Simulation summary

Within r2SCAN-D4/SMD//B3LYP-D4 with no outer waters, the aqueous complexation reaction [Bi(H2O)8]3+ + NH2OH = [Bi(NH2OH)(H2O)7]3+ + H2O (ligand, in any protonation state: hydroxylamine) (remark: the same calculation in ωB97M-V/SMD missed its lab check; the method's mean absolute error on like measurements is 8.8 log units) is found to have a log10 K_assoc at T = 25 °C of 4.1.
gaseous IrCl2(OH)⁺ (cation of: dichloro(hydroxo)iridium) was studied in ωB97M-V//ωB97X-D3(BJ), where its ground-state spin multiplicity (2S + 1) equals 2.
A suspended 0.98 nm diameter [111]-oriented nanowire of cubic tantalum (space group Im-3m, #229) (12 atoms/cell) was studied in DFT-r2SCAN (remark: magnetic here, unlike the bulk, perhaps spuriously; functionals differ widely on its moments), where its density of states at the Fermi level equals 0.835 states/(eV atom).
O adsorbed on free-standing monolayer 1T-SnSe2 was studied in r2SCAN+rVV10, where its charge state with the lowest formation energy at midgap E_F equals 0.00 e.
Within rev-vdW-DF2, the reaction HMe-amd* → Me-amd* + H* on Si-terminated IrSi(011) (axes b < a < c) (HMe-amd: N,N'-dimethylacetamidine, Me-amd: N,N'-dimethylacetamidinate) (remark: not checked against measurements) is found to have a reaction energy relative to isolated adsorbed species, without coadsorbate interactions of -0.25 eV.
Within ωB97M-V/SMD//B3LYP-D4, the fourth transition state in the aqueous cleavage of the Si-N bond of Si(NH2)3-NHSiH3 (a cluster model of silicon nitride) by HF with H3PO4 (3 further explicit waters, etchant at 1 mol/L, its parts already together, associative path; at this point: H transfer) is found to have a Wiberg bond index (WBI) for the Si-N bond to the departing group of 0.68, a partial charge on the central Si from IAO population analysis of 1.78 e and an IAO atomic charge on the departing N atom of -1.20 e.
Within DFT-r2SCAN, an O atom (neighbours Ga at 1.93 Å (which has 4 O), Zn at 1.98 Å (4 O), Zn at 1.99 Å (5 O), In at 2.17 Å (6 O); 2.52 Å from the defect) at an O vacancy (charge 0; the missing O was bonded to 1 In, 1 Ga and 2 Zn; nearest metals Zn at 1.5 Å, Ga at 1.7 Å, In at 1.9 Å, Zn at 2.6 Å and Zn at 3.6 Å) in In-Ga-Zn oxide (amorphous, 2:1:2 metal atomic ratio) (remark: not checked against measurements; a learned potential made the glass; with the core hole its sign may differ) is found to have an O 1s binding energy shift in the initial-state approximation, relative to the O mean in the pristine film of 0.17 eV and an O 1s binding energy shift in the initial-state approximation, relative to the same atom without the defect of 0.15 eV.
gaseous HfOI2 (name: diiodooxohafnium) was studied in ωB97M-V//ωB97X-D3(BJ) (remark: not checked against measurements), where its first vertical ionization energy equals 10.02 eV, its adiabatic ionization energy (AIE) equals 9.42 eV and its adiabatic EA equals 2.26 eV.
SnCl2Br2 → SnClBr2 + Cl (gas phase) was studied in PBE0-D3(BJ)//ωB97X-D3(BJ) (remark: not checked against measurements), where its bond cleavage energy at 0 K equals 3.42 eV.
Within PW6B95-D3(BJ)//ωB97X-D3(BJ), the product-side complex on the gas-phase abstraction pathway from MoBr4 + H to MoBr3 + HBr (S = 3/2) (remark: not checked against measurements) is found to have an enthalpy minus the summed enthalpies of the isolated reactants, all at 298 K of -91.7 kJ mol⁻¹.
Within r2SCAN+rVV10, the reaction SiH2Br2(g) → SiH2Br* + Br* (dissociative adsorption) at the two atoms of one dimer (bare Si and bare Si) on otherwise H-covered Si(001)-2×1 (2.36 nm² cell) (remark: this method missed its lab check on barriers) is found to have a reaction barrier with respect to the adsorbed initial state of 0.02 eV, a transition-state energy relative to the separated reactants of -0.48 eV, a backward energy barrier of 2.12 eV and an overall barrier E_b (biggest climb from any state to a downstream state in the energy diagram) of 0.02 eV.
Within transition-state theory on ωB97M-V//PBE0-D3(BJ), the gas-phase reaction Sc(OMe)3 + H2O → Sc(OH)(OMe)2 + MeOH (remark: not checked against measurements; the saddle lies below the separated products; the reactants first form a complex; the barrier from the reactants' complex may be much higher) is found to have a base-10 logarithm of the per-molecule reaction rate in s⁻¹ at 400 °C and p(co-reactant) = 100 Pa of 6.8.
HF/hydroxylated m-HfO2(001), θ(HF) = 5.7 nm⁻², bridging OH before adsorption 7.6 nm⁻² (1.05 nm² surface cell) was studied in r2SCAN+rVV10 (remark: a rebuilt layer, which a real surface needn't reach; from a provisional projection), where its arithmetic mean of the F-Hf ICOHP over added F atoms bonded to 1 Hf equals -5.04 eV and its avg. F-Hf bond order from ICOBI, added F on 1 Hf equals 0.54.
Within r2SCAN+rVV10, an inhibitor layer of methoxytrimethylsilane (bound by SiMe3(OMe) → SiC4H11O* + ½ H2) on bare TiN(100) (1.78 nm² cell, 0.6 molecules per nm²) (remark: its electronic state is in doubt; this layer may not form) is found to have a ⟨d(C–Ti)⟩ for bonds to the surface of 2.20 Å, a ⟨d(O–Ti)⟩ for bonds to the surface of 2.23 Å, an average Bader charge on each molecule's largest adsorbed fragment of -0.62 e and a Δμ_z of the cell relative to the uninhibited surface, with z along the outward normal and positive meaning positive end outward of 0.00 e Å.
Within r2SCAN+rVV10//rev-vdW-DF2, the reaction CH3CH* → CH3C* + H* on Si-terminated tetragonal WSi2(112) (remark: not checked against measurements; the surface itself rearranges) is found to have a reaction energy relative to isolated adsorbed species, without coadsorbate interactions of -0.37 eV.
an adlayer of NH on Si-terminated C49-TiSi2(021) (axes a < c < b) (1.36 nm² cell) was studied in RPBE//rev-vdW-DF2 (remark: not checked against measurements), where its mean reaction energy per adsorbate for forming the adlayer from NH3(g) and H2(g), at 0.7 nm⁻² equals -0.35 eV, its mean reaction energy per adsorbate for forming the adlayer from NH3(g) and H2(g), at 2.2 nm⁻² equals -0.29 eV, its mean reaction energy per adsorbate for forming the adlayer from NH3(g) and H2(g), at 3.7 nm⁻² equals -0.24 eV, its mean reaction energy per adsorbate for forming the adlayer from NH3(g) and H2(g), at 5.9 nm⁻² equals -0.19 eV and its mean reaction energy per adsorbate for forming the adlayer from NH3(g) and H2(g), at 7.4 nm⁻² equals -0.11 eV.